Calculations on BiLaO6ScTi (Pm) (at 4 GPa) with RPBE yield a volume of 14.5 Å³/atom. With WC, we obtain for hexagonal close-packed Pd (remark: doubtful: it includes the strain energy of another functional's geometry) an energy relative to the fcc structure of 32.16 meV/atom.